When AlB<sub>4</sub>N<sub>5</sub> (I-4m2) (-1% uniaxial strain along [110]) is calculated with G0W0+BSE, the binding energy of the lowest direct exciton is 0.379 eV and the refractive index at 589 nm with excitons is 2.139.
When the magnesium mercury selenide Mg<sub>3</sub>HgSe<sub>4</sub> (P-43m) is calculated with PBEsol+D3(BJ), the lowest optical phonon at the zone centre (negative if imaginary) is 36.03 cm⁻¹.
When the calcium tantalum niobium nitride Ca<sub>4</sub>TaNbN<sub>6</sub> (C2) is calculated with PBEsol, the volume is 15.1 Å³ per atom.
When Co<sub>5</sub>In<sub>3</sub> intermetallic (Im-3m) is calculated with HSE06, the net moment is 1.16 μB per atom.
When the copper silver gallium bromide CuAgGa<sub>2</sub>Br<sub>8</sub> (C2) (at 6 GPa) is calculated with r2SCAN, the static permittivity is 5.7.
When Lu<sub>3</sub>Se<sub>2</sub>SF<sub>3</sub> (R32) is calculated with r2SCAN, the energy of formation is -3.08 eV per atom.
We ran r2SCAN on the titanium germanide Ti<sub>2</sub>Ge (I4/mmm) and found that its resistivity from phonons at 300 K (in the basal plane) is 65.47 μΩ cm, its resistivity from phonons at 300 K (along c) is 33.74 μΩ cm, its electron-phonon coupling constant λ is 0.259 and its electrons' mean free path at 300 K is 6.834 nm.
We ran mBEEF on NbMo<sub>3</sub> intermetallic (Immm) and found that its calculated band gap is 0.00 eV.
Experimentally, unstrained SnS2 (berndtite-4H, P63mc) has a = 3.65, c = 11.8 Å. Experimentally, unstrained SnS2 (α) has a density of 4.5 g/cm³. We ran r²SCAN+D3(BJ) on 4H-SnS<sub>2</sub> (P6<sub>3</sub>mc) (-1% biaxial strain in the (0001) plane) and found that its lattice constant a is 3.622 Å, its lattice constant c is 11.99 Å, its density is 4.458 g/cm³, its mean distance to the nearest neighbour is 2.559 Å, its shortest distance from S to its first shell of neighbours is 2.558 Å and its longest distance from S to its first shell of neighbours is 2.559 Å.
We ran HSE06 on YNi3Mn2 (P6/mmm) and found that its net moment is 1.61 μB per atom.
We ran HSE12 on AuLi intermetallic (P2<sub>1</sub>3) and found that its volume is 15.5 Å³ per atom.
We ran PBEsol+SOC on ZrTiFeAl3 (R3m) and found that its net moment is 0.26 μB per atom.
When the indium chromium oxide InCrO<sub>2</sub> (R-3m) (+1.5% biaxial strain in the (11-20) plane) is calculated with r2SCAN, the volume is 12.9 Å³ per atom.
When SrAgIn (Imm2) (-2.25% biaxial strain in the (001) plane) is calculated with HSE12s, the lowest optical phonon at the zone centre (negative if imaginary) is 59.58 cm⁻¹.
We ran r2SCAN on ZrPdSn intermetallic (P6<sub>3</sub>mc) (remark: doubtful) and found that its Drude plasma energy (mean over directions) is 1.706 eV, its Drude plasma energy (along c) is 1.245 eV and its resistivity times mean free path, ρλ (along c) is 72.06 10⁻¹⁶ Ω m².
When Ge<sub>2</sub>BiSbS<sub>5</sub> (R3m) is calculated with rVV10, the elastic constant C44 is 11.75 GPa and the Poisson's ratio (Hill average) is 0.320.